First-principles data

| crystal | case | functional | remark | result |
|---|---|---|---|---|
| hydroxylated wurtzite ZnO(0001) (5.6 bridging OH/nm²) | Cl atom (bonded to Zn of the surface) of reacted AlCl3 (split into AlCl2 (on O and Zn) and Cl (on Zn)), adsorbed at an areal density of 0.92/nm² | PBEsol ΔSCF on r²SCAN+rVV10 geometries | not checked against measurements; the slab has an unscreened polarization field; other products may be lower | chemical shift ΔE<sub>b</sub> of the chlorine 2p3/2 binding energy relative to chlorine bonded to aluminum in AlCl<sub>3</sub> vapour -4.85 eV |
| clean rutile-TiO<sub>2</sub>(110) slab | Cl atom (in Cl3Si; bonded to Si, and to Ti of the surface; Cl-Si 2.11 Å, Cl-surface Ti 2.67 Å) of the adsorbed product of the step Si2Cl6 → SiCl3* + SiCl3* (SiCl3 = trichlorosilyl), adsorbed at an areal density of 0.87/nm² | r²SCAN ΔSCF on r²SCAN+rVV10 geometries | not checked against measurements; the product may have lower forms | chemical shift ΔE<sub>b</sub> of the chlorine 2p3/2 binding energy relative to chlorine bonded to silicon in Si<sub>2</sub>Cl<sub>6</sub> vapour -0.83 eV; initial-state component of the Cl 2p3/2 binding energy shift with respect to Cl bound to Si in gaseous Si<sub>2</sub>Cl<sub>6</sub> 0.50 eV; core-hole screening part of the Cl 2p3/2 CLS relative to Cl bonded to Si in an isolated Si<sub>2</sub>Cl<sub>6</sub> molecule -1.33 eV |
| bare Cu(100) | Cl atom (bonded to B, and to Cu of the surface; one of 2 alike) of intact adsorbed BCl3, coverage 0.99 per nm² | PBEsol ΔSCF on r²SCAN+rVV10 geometries | not checked against measurements | ΔBE(Cl 2p3/2) vs. Cl bonded to B in BCl<sub>3</sub>(g) (adsorbate-free surface work function Φ added) -2.97 eV |
| a-Si<sub>3</sub>N<sub>4</sub> with 4.3 F/nm² and 4.3 NH/nm² | Cl atom (bonded to Zr; one of 4 alike) of intact adsorbed ZrCl4, adsorbed at an areal density of 0.86/nm² | HSE06 ΔSCF on r²SCAN+rVV10 geometries | not checked against measurements; one small patch, and a learned potential made the glass; the surface is metastable, as it has a lower form | chemical shift ΔE<sub>b</sub> of the chlorine 2p3/2 binding energy relative to chlorine bonded to zirconium in ZrCl<sub>4</sub> vapour -2.14 eV |
| Si(111), with one H on each top Si atom | Cl atom (bonded to Si of the surface) of reacted SOCl2 (split into ClOS (on Si) and Cl (on Si)), coverage 0.87 per nm² | HSE06 ΔSCF on r²SCAN+rVV10 geometries | not checked against measurements; other products may be lower | chemical shift ΔE<sub>b</sub> of the chlorine 2p3/2 binding energy relative to chlorine bonded to sulfur in SOCl<sub>2</sub> vapour -2.44 eV |
| clean monoclinic HfO<sub>2</sub>(001) surface | Cl atom (bonded to B, and to 2 Hf of the surface; one of 2 alike) of intact adsorbed BCl3, adsorbed at an areal density of 0.95/nm² | HSE06 ΔSCF on r²SCAN+rVV10 geometries | not checked against measurements; the surface is metastable, as it has a lower form; at best metastable, as a reacted form is lower; a bond of the surface opens | chemical shift ΔE<sub>b</sub> of the chlorine 2p3/2 binding energy relative to chlorine bonded to boron in BCl<sub>3</sub> vapour -1.66 eV |
| Ir(111) with one fcc-bound O atom per four top-layer Ir atoms (2×2 periodicity) | Cl atom (in Cl4Ta; bonded to Ta, and to Ir of the surface; Cl-Ta 2.56 Å, Cl-surface Ir 2.40 Å; one of 2 alike) of reacted TaCl5 (split into Cl4Ta (on Ir and O) and Cl (on Ir)), adsorbed at an areal density of 0.98/nm² | r²SCAN ΔSCF on r²SCAN+rVV10 geometries | not checked against measurements; other products may be lower | ΔE<sub>B</sub>(Cl 2p3/2) + Φ(adsorbate-free surface), relative to the average over 5 Cl bonded to Ta in gaseous TaCl<sub>5</sub> -2.24 eV; initial-state part of the Cl 2p3/2 shift (relative to Cl bonded to Ta in gaseous TaCl5, a mean over 5 such atoms, after adding the adsorbate-free surface's work function) 0.23 eV; final-state (screening) part of the Cl 2p3/2 shift (relative to Cl bonded to Ta in gaseous TaCl5, a mean over 5 such atoms, after adding the adsorbate-free surface's work function) -2.47 eV |
| clean Ge(100)-p(2×2) with buckled dimers | Cl atom (in Cl3Si; bonded to Si; one of 3 alike) of the adsorbed product of the step SiCl3* → SiCl2* + Cl* (earlier: Si2Cl6 dissociates at its bond to SiCl3; SiCl3 = trichlorosilyl), adsorbed at an areal density of 0.78/nm² | r²SCAN ΔSCF on r²SCAN+rVV10 geometries | not checked against measurements; the product may have lower forms | chemical shift ΔE<sub>b</sub> of the chlorine 2p3/2 binding energy relative to chlorine bonded to silicon in Si<sub>2</sub>Cl<sub>6</sub> vapour -2.03 eV; initial-state component of the Cl 2p3/2 binding energy shift with respect to Cl bound to Si in gaseous Si<sub>2</sub>Cl<sub>6</sub> -0.33 eV; core-hole screening part of the Cl 2p3/2 CLS relative to Cl bonded to Si in an isolated Si<sub>2</sub>Cl<sub>6</sub> molecule -1.70 eV |
| C-type (bixbyite) In<sub>2</sub>O<sub>3</sub>(111) without adsorbates | Cl atom (bonded to Mo) of intact adsorbed MoO2Cl2, adsorbed at an areal density of 0.56/nm² | r²SCAN ΔSCF on r²SCAN+rVV10 geometries | not checked against measurements; at best metastable, as a reacted form is lower; less sure, as electrons probably drifted into a level that the hole pulls down | chemical shift ΔE<sub>b</sub> of the chlorine 2p3/2 binding energy relative to chlorine bonded to molybdenum in MoO<sub>2</sub>Cl<sub>2</sub> vapour -2.31 eV; core-hole screening part of the Cl 2p3/2 CLS relative to Cl bonded to Mo in an isolated MoO<sub>2</sub>Cl<sub>2</sub> molecule -1.36 eV |
| clean monoclinic ZrO<sub>2</sub>(-111) surface | Cl atom (bonded to B, and to Zr of the surface; one of 2 alike) of intact adsorbed BCl3, adsorbed at an areal density of 0.75/nm² | r²SCAN ΔSCF on r²SCAN+rVV10 geometries | not checked against measurements | chemical shift ΔE<sub>b</sub> of the chlorine 2p3/2 binding energy relative to chlorine bonded to boron in BCl<sub>3</sub> vapour -2.89 eV; initial-state component of the Cl 2p3/2 binding energy shift with respect to Cl bound to B in gaseous BCl<sub>3</sub> -1.11 eV; core-hole screening part of the Cl 2p3/2 CLS relative to Cl bonded to B in an isolated BCl<sub>3</sub> molecule -1.78 eV |
| GaN(10-10) surface with every topmost Ga capped by one NH<sub>2</sub> and every topmost N by one H | Cl atom (bonded to Mo; Cl-Mo 2.56 Å) of intact adsorbed MoO2Cl2, adsorbed at an areal density of 1.01/nm² | HSE06 ΔSCF on r²SCAN+rVV10 geometries | not checked against measurements | chemical shift ΔE<sub>b</sub> of the chlorine 2p3/2 binding energy relative to chlorine bonded to molybdenum in MoO<sub>2</sub>Cl<sub>2</sub> vapour -4.48 eV |
| clean (010)-oriented NiSi surface (Pnma convention, b shorter than a and c) | Cl atom (bonded to W) of intact adsorbed WCl5, adsorbed at an areal density of 0.89/nm² | RPBE ΔSCF on r²SCAN+rVV10 geometries | not checked against measurements; the thin slab distorts; the surface is metastable, as it has a lower form; at best metastable, as a reacted form is lower; a charge-transfer final state, so the main line may lie higher | ΔBE(Cl 2p3/2) vs. Cl bonded to H in HCl(g) (adsorbate-free surface work function Φ added) -5.00 eV |
| bare bixbyite Y2O3(111) | Cl atom (bonded to 3 Y of the surface) of reacted HCl (split into Cl (on Y) and H (on O)), coverage 0.52 per nm² | PBEsol ΔSCF on r²SCAN+rVV10 geometries | not checked against measurements; other products may be lower | chemical shift ΔE<sub>b</sub> of the chlorine 2p3/2 binding energy relative to chlorine bonded to hydrogen in HCl vapour -3.98 eV |
| fluorinated α-Al<sub>2</sub>O<sub>3</sub>(1-102) with 8.2 terminal and 8.2 bridging F per nm² | Cl atom (in Cl3Hf; bonded to Hf; one of 3 alike) of reacted HfCl4 (split into Cl3Hf (on F) and Cl (on Al)), adsorbed at an areal density of 0.82/nm² | HSE06 ΔSCF on r²SCAN+rVV10 geometries | not checked against measurements; the surface is metastable, as it has a lower form; other products may be lower | chemical shift ΔE<sub>b</sub> of the chlorine 2p3/2 binding energy relative to chlorine bonded to hafnium in HfCl<sub>4</sub> vapour 1.37 eV |
| bare MgO(100) | Cl atom (in Cl3Si; bonded to Si, and to Mg of the surface; Cl-Si 2.07 Å, Cl-surface Mg 2.68 Å) of the adsorbed product of the step Si2Cl6 → SiCl3* + SiCl3* (SiCl3 = trichlorosilyl), coverage 0.71 per nm² | HSE06 ΔSCF on r²SCAN+rVV10 geometries | not checked against measurements; the product may have lower forms | chemical shift ΔE<sub>b</sub> of the chlorine 2p3/2 binding energy relative to chlorine bonded to silicon in Si<sub>2</sub>Cl<sub>6</sub> vapour -1.54 eV |
| α-cristobalite SiO2(101) with 4.9 single silanols per nm² | Cl atom (bonded to Mo; accepting an H bond from O; one of 4 alike) of intact adsorbed MoCl5, coverage 0.61 per nm² | HSE06 ΔSCF on r²SCAN+rVV10 geometries | not checked against measurements | chemical shift ΔE<sub>b</sub> of the chlorine 2p3/2 binding energy relative to chlorine bonded to hydrogen in HCl vapour -2.84 eV |
| InP(110) (clean surface) | Cl atom (in Cl3Ti; bonded to Ti; one of 3 alike) of the adsorbed product of the step TiCl4 → TiCl3* + Cl*, adsorbed at an areal density of 0.68/nm² | PBEsol ΔSCF on r²SCAN+rVV10 geometries | not checked against measurements; the product may have lower forms | chemical shift ΔE<sub>b</sub> of the chlorine 2p3/2 binding energy relative to chlorine bonded to titanium in TiCl<sub>4</sub> vapour -1.67 eV |
| (0001)-oriented AlN with three-quarters of a monolayer of fluorine atoms, referenced to the topmost aluminum layer | Cl atom (bonded to Al, and to Al of the surface; Cl-Al 2.56 Å, Cl-surface Al 2.21 Å) of intact adsorbed AlCl3, adsorbed at an areal density of 1.00/nm² | r²SCAN ΔSCF on r²SCAN+rVV10 geometries | not checked against measurements; the slab has an unscreened polarization field; partly dissociated, with a bond stretched by over 18%; at best metastable, as a reacted form is lower; a bond of the surface opens | chemical shift ΔE<sub>b</sub> of the chlorine 2p3/2 binding energy relative to chlorine bonded to aluminum in AlCl<sub>3</sub> vapour -1.13 eV; initial-state component of the Cl 2p3/2 binding energy shift with respect to Cl bound to Al in gaseous AlCl<sub>3</sub> 0.32 eV; core-hole screening part of the Cl 2p3/2 CLS relative to Cl bonded to Al in an isolated AlCl<sub>3</sub> molecule -1.45 eV |
| clean h-La<sub>2</sub>O<sub>3</sub>(0001) surface | Cl atom (bonded to 2 La of the surface) of reacted SiHCl3 (split into Cl2HSi (on La and O) and Cl (on La)), adsorbed at an areal density of 0.83/nm² | r²SCAN ΔSCF on r²SCAN+rVV10 geometries | not checked against measurements; other products may be lower; a little less sure, as it converged slowly | chemical shift ΔE<sub>b</sub> of the chlorine 2p3/2 binding energy relative to chlorine bonded to silicon in SiHCl<sub>3</sub> vapour -4.22 eV; core-hole screening part of the Cl 2p3/2 CLS relative to Cl bonded to Si in an isolated SiHCl<sub>3</sub> molecule -1.64 eV |
| InAs(110) (clean surface) | Cl atom (in Cl3Hf; bonded to Hf; Cl-Hf 2.29 Å) of the adsorbed product of the step HfCl4 → HfCl3* + Cl*, adsorbed at an areal density of 0.64/nm² | r²SCAN ΔSCF on r²SCAN+rVV10 geometries | not checked against measurements; the product may have lower forms | chemical shift ΔE<sub>b</sub> of the chlorine 2p3/2 binding energy relative to chlorine bonded to hafnium in HfCl<sub>4</sub> vapour -1.59 eV; initial-state component of the Cl 2p3/2 binding energy shift with respect to Cl bound to Hf in gaseous HfCl<sub>4</sub> 0.03 eV; core-hole screening part of the Cl 2p3/2 CLS relative to Cl bonded to Hf in an isolated HfCl<sub>4</sub> molecule -1.62 eV |
| In<sub>0.5</sub>Ga<sub>0.5</sub>As(110) (clean surface) | Cl atom (bonded to Cl, and to Ga of the surface) of intact adsorbed Cl2, adsorbed at an areal density of 0.69/nm² | PBEsol ΔSCF on r²SCAN+rVV10 geometries | not checked against measurements; the alloy is an ordered stand-in; at best metastable, as a reacted form is lower; less sure, as electrons probably drifted into a level that the hole pulls down | Cl 2p3/2 binding energy minus that of Cl bonded to Cl in gaseous Cl<sub>2</sub> -4.16 eV |
| adsorbate-free Pd (111) facet | Cl atom (in Cl3Si; bonded to Si, and to Pd of the surface) of reacted SiHCl3 (split into Cl3Si (on Pd) and H (on Pd)), adsorbed at an areal density of 0.95/nm² | RPBE ΔSCF on r²SCAN+rVV10 geometries | not checked against measurements; other products may be lower | ΔBE(Cl 2p3/2) vs. Cl bonded to Si in SiHCl<sub>3</sub>(g) (adsorbate-free surface work function Φ added) -3.20 eV |
| bare θ-TaN(0001), ending in Ta | Cl atom (in Cl2Mo; bonded to Mo, and to 3 Ta of the surface) of reacted MoCl5 (split into Cl2Mo (on Ta) and 3 × Cl (on Ta)), coverage 1.12 per nm² | RPBE ΔSCF on r²SCAN+rVV10 geometries | not checked against measurements; the surface is metastable, as it has a lower form; other products may be lower | ΔBE(Cl 2p3/2) vs. Cl bonded to H in HCl(g) (adsorbate-free surface work function Φ added) -1.73 eV |
| pristine CoSi<sub>2</sub>(111) terminated by a complete Si–Co–Si triple layer | Cl atom (in Cl3Nb; bonded to Nb, and to Si of the surface; one of 2 alike) of reacted NbCl5 (split into Cl3Nb (on Co and Si) and 2 × Cl (on Si)), adsorbed at an areal density of 0.91/nm² | RPBE ΔSCF on r²SCAN+rVV10 geometries | not checked against measurements; other products may be lower | ΔE<sub>B</sub>(Cl 2p3/2) + Φ(adsorbate-free surface), relative to the average over 5 Cl bonded to Nb in gaseous NbCl<sub>5</sub> -2.14 eV |
| adsorbate-free Au (111) facet | Cl atom (bonded to 3 Au of the surface) of the adsorbed product of the step TiCl4 → TiCl3* + Cl*, adsorbed at an areal density of 0.86/nm² | RPBE ΔSCF on r²SCAN+rVV10 geometries | not checked against measurements; the real surface's full reconstruction is left out; the product may have lower forms | ΔBE(Cl 2p3/2) vs. Cl bonded to Ti in TiCl<sub>4</sub>(g) (adsorbate-free surface work function Φ added) -3.43 eV |
| adsorbate-free Al (111) facet | Cl atom (bonded to Mo) of intact adsorbed MoCl5, adsorbed at an areal density of 0.91/nm² | PBEsol ΔSCF on r²SCAN+rVV10 geometries | not checked against measurements; may be in another magnetic state; a charge-transfer final state, so the main line may lie higher | ΔBE(Cl 2p3/2) vs. Cl bonded to H in HCl(g) (adsorbate-free surface work function Φ added) -6.38 eV |
| Ga<sub>2</sub>O<sub>3</sub>(010) (β phase) after fluorination, 2.9 terminal and 8.7 bridging F atoms per nm² | Cl atom (in Cl3Hf; bonded to Hf, and to Ga of the surface) of reacted HfCl4 (split into Cl3Hf (on F and Ga) and Cl (on Ga)), adsorbed at an areal density of 0.73/nm² | r²SCAN ΔSCF on r²SCAN+rVV10 geometries | not checked against measurements; the surface is metastable, as it has a lower form; other products may be lower | chemical shift ΔE<sub>b</sub> of the chlorine 2p3/2 binding energy relative to chlorine bonded to hafnium in HfCl<sub>4</sub> vapour -0.33 eV; initial-state component of the Cl 2p3/2 binding energy shift with respect to Cl bound to Hf in gaseous HfCl<sub>4</sub> 0.76 eV; core-hole screening part of the Cl 2p3/2 CLS relative to Cl bonded to Hf in an isolated HfCl<sub>4</sub> molecule -1.09 eV |
| adsorbate-free Rh (111) facet | Cl atom (bonded to Si, and to Rh of the surface; one of 2 alike) of intact adsorbed SiMe2Cl2, adsorbed at an areal density of 1.01/nm² | RPBE ΔSCF on r²SCAN+rVV10 geometries | not checked against measurements; at best metastable, as a reacted form is lower | core-level Cl 2p3/2 binding-energy shift (relative to Cl bonded to Si in gaseous SiMe2Cl2, after adding the adsorbate-free surface's work function) -0.68 eV |